DFT results

orthorhombic Co4Y3Si4 (Immm, orthorhombic); r2SCAN; magnetic moment: 0.14 μ_B/atom
hexagonal Ti6SiSb2 (P-62m, hexagonal); r2SCAN (remark: metallic, and in good metals electrons carry most of the heat); Pugh ratio (K/G): 1.95; longitudinal speed of sound: 6.08 km s⁻¹; speed of sound (transverse waves): 3.35 km s⁻¹; average acoustic velocity: 3.74 km s⁻¹; Debye temperature (Θ_D): 426 K; theoretical minimum κ_L: 1.0 W/m-K
orthorhombic InBiSr2S5 (Cmc2_1, orthorhombic); r²SCAN+rVV10; energy above hull (E_hull): 0.0 meV/atom; atomization energy per atom: 4.19 eV atom⁻¹; crystallographic density D_x: 4.88 g/cc; formation energy with SOC: -1.431 eV atom⁻¹
Nd3WO6(BO3) (P63); r²SCAN shifted to the HSE06 gap; long-wavelength index of refraction: 2.02; ε_∞: 4.06; index of refraction n for 589 nm light: 2.06; Δn(λ → ∞): 0.032; optical anisotropy Δn (589 nm): 0.038; Abbe number (ν_d): 36